First-principles data

With MS1, we obtain for MnIr3 (P2/m) a density of states within about 0.4 eV of the Fermi level of 0.941 states/eV per atom and a largest spin moment on one atom of 3.493 μB.
Calculations on NbTaCN (P31m, No. 157) with rev-vdW-DF2 yield a density of states within about 0.4 eV of the Fermi level of 0.391 states/eV per atom.
Calculations on Al6N4PAs (P3m1, No. 156) with MGGAC yield a density of states within about 0.4 eV of the Fermi level of 0.050 states/eV per atom.
With HSE12s, we obtain for Hf2ZnN (C2/m) a density of states within about 0.4 eV of the Fermi level of 0.310 states/eV per atom.